First-principles data

According to DFT-r2SCAN, monoclinic ordered Sc0.5Al0.5N in C2/m, no. 12 has an incompressibility of 186 GPa. At the DFT-PBEsol level, monoclinic CdCsClBr2 in P21/m, no. 11 shows an incompressibility of 18 GPa. According to PET-OMAD-S (machine-learned potential), WNi2 in Immm has an incompressibility of 256 GPa. At the DFT-PBEsol level, triclinic HgLi2Cl3I in P1, no. 1 shows an incompressibility of 14 GPa.